Simulation summary

When the gas-phase dissociative electron attachment e⁻ + 1,4-C6H4(NH2)2 → C6H7N2 (SMILES [NH]c1ccc(N)cc1) + H⁻ (parent molecule: 1,4-diaminobenzene) is calculated with B2GP-PLYP-D3(BJ)//ωB97X-D3(BJ) (remark: not checked against measurements; spin-contaminated), the thermodynamic threshold (T = 0 K) is 3.23 eV. When the dissociation of an isolated AsHF2 molecule into AsHF and F⁻ upon capture of a free electron is calculated with ωB97M-V//ωB97X-D3(BJ) (remark: not checked against measurements), the thermodynamic threshold (T = 0 K) is 1.28 eV. We ran r2SCAN-D4//ωB97X-D3(BJ) on the gas-phase ion-pair formation e⁻ + AlCl(NHtBu) → Al(NHtBu)⁺ + Cl⁻ + e⁻ (remark: not checked against measurements) and found that its thermodynamic threshold (T = 0 K) is 7.61 eV. When the gas-phase dissociative electron attachment e⁻ + MoO2Br → MoOBr + O⁻ is calculated with B2GP-PLYP-D3(BJ)//ωB97X-D3(BJ) (remark: not checked against measurements), the thermodynamic threshold (T = 0 K) is 5.13 eV. We ran B2GP-PLYP-D3(BJ)//ωB97X-D3(BJ) on the gas-phase ion-pair formation e⁻ + Si(NMe2)3(NEtMe) → Si(NMe2)3⁻ + NEtMe⁺ (rearranged) + e⁻ (remark: not checked against measurements) and found that its thermodynamic threshold (T = 0 K) is 8.44 eV. We ran ωB97M-V//ωB97X-D3(BJ) on electron-impact ion-pair formation from gas-phase FeF2(CO) producing FeF2⁻ and CO⁺ (remark: not checked against measurements) and found that its thermodynamic threshold (T = 0 K) is 13.13 eV. We ran B2GP-PLYP-D3(BJ)//ωB97X-D3(BJ) on the gas-phase dissociative electron attachment e⁻ + CFCl2 → CCl2⁻ + F (remark: not checked against measurements) and found that its thermodynamic threshold (T = 0 K) is 2.57 eV. We ran r2SCAN-D4//ωB97X-D3(BJ) on the gas-phase dissociative ionization e⁻ + PCl2(NCO) → PCl(NCO) + Cl⁺ + 2 e⁻ (remark: not checked against measurements) and found that its thermodynamic threshold (T = 0 K) is 16.27 eV. When the gas-phase ion-pair formation e⁻ + PCl2(NHMe) → PCl(NHMe)⁺ + Cl⁻ + e⁻ is calculated with ωB97M-V//ωB97X-D3(BJ) (remark: not checked against measurements), the thermodynamic threshold (T = 0 K) is 6.78 eV. We ran r2SCAN-D4//ωB97X-D3(BJ) on the gas-phase ion-pair dissociation e⁻ + AlHI2 → AlHI⁺ + I⁻ + e⁻ (remark: not checked against measurements) and found that its thermodynamic threshold (T = 0 K) is 7.66 eV. We ran B2GP-PLYP-D3(BJ)//ωB97X-D3(BJ) on the gas-phase ion-pair formation e⁻ + BH2(NCO) → BH(NCO)⁺ + H⁻ + e⁻ (remark: not checked against measurements) and found that its thermodynamic threshold (T = 0 K) is 10.71 eV. We ran ωB97M-V//ωB97X-D3(BJ) on the gas-phase dissociative ionization e⁻ + GeMe3(Me-amd) → GeMe3 + Me-amd⁺ (rearranged) + 2 e⁻ (Me-amd: N,N'-dimethylacetamidinato) (remark: not checked against measurements) and found that its thermodynamic threshold (T = 0 K) is 11.58 eV. When the gas-phase dissociative electron attachment e⁻ + SO2Cl2 → SOCl2⁻ + O is calculated with r2SCAN-D4//ωB97X-D3(BJ) (remark: not checked against measurements), the thermodynamic threshold (T = 0 K) is 1.50 eV. We ran CCSD(T)//ωB97X-D3(BJ) on the HfH2Cl⁻ + H dissociation channel of electron attachment to an isolated HfH3Cl molecule (remark: not checked against measurements) and found that its thermodynamic threshold (T = 0 K) is 2.45 eV. We ran PBE0-D3(BJ)//ωB97X-D3(BJ) on the gas-phase dissociative electron attachment e⁻ + GeH2Me → GeH2 + CH3⁻ (remark: not checked against measurements) and found that its thermodynamic threshold (T = 0 K) is 2.30 eV. We ran PBE0-D3(BJ)//ωB97X-D3(BJ) on the gas-phase reaction e + FeOBr → FeBr + O⁺ + 2e (remark: not checked against measurements; a ground state's spin is unsure) and found that its thermodynamic threshold (T = 0 K) is 18.29 eV. When the gas-phase reaction e + CHF2Cl → CHFCl + F⁺ + 2e is calculated with ωB97M-V//ωB97X-D3(BJ), the thermodynamic threshold (T = 0 K) is 22.50 eV. We ran B2GP-PLYP-D3(BJ)//ωB97X-D3(BJ) on the gas-phase ion-pair formation e⁻ + CFClBrI → CFClBr⁺ + I⁻ + e⁻ (remark: not checked against measurements) and found that its thermodynamic threshold (T = 0 K) is 6.98 eV. When the TaS⁻ + S dissociation channel of electron attachment to an isolated TaS2 molecule is calculated with r2SCAN-D4//ωB97X-D3(BJ) (remark: not checked against measurements), the thermodynamic threshold (T = 0 K) is 4.35 eV. When the gas-phase dissociative ionization e⁻ + Si(OMe)(OEt) → Si(OEt) + OCH3⁺ (rearranged) + 2 e⁻ is calculated with ωB97M-V//ωB97X-D3(BJ) (remark: not checked against measurements), the thermodynamic threshold (T = 0 K) is 11.96 eV. We ran B2GP-PLYP-D3(BJ)//ωB97X-D3(BJ) on the gas-phase ion-pair formation e⁻ + AlH2(NHMe) → AlH2⁻ + NHMe⁺ (rearranged) + e⁻ (remark: not checked against measurements) and found that its thermodynamic threshold (T = 0 K) is 9.36 eV. We ran CCSD(T)//ωB97X-D3(BJ) on the gas-phase reaction e + ReOF2 → ReF2 + O⁺ + 2e (remark: not checked against measurements; a large triples correction) and found that its thermodynamic threshold (T = 0 K) is 20.21 eV. When the gas-phase ion-pair formation e⁻ + NiCp(OH) → NiCp⁺ + OH⁻ + e⁻ is calculated with ωB97M-V//ωB97X-D3(BJ) (remark: not checked against measurements), the thermodynamic threshold (T = 0 K) is 9.16 eV. When the gas-phase reaction e + TiCl3I → TiCl3 + I⁺ + 2e is calculated with PBE0-D3(BJ)//ωB97X-D3(BJ) (remark: not checked against measurements; includes a large, rough spin-orbit shift), the thermodynamic threshold (T = 0 K) is 12.74 eV.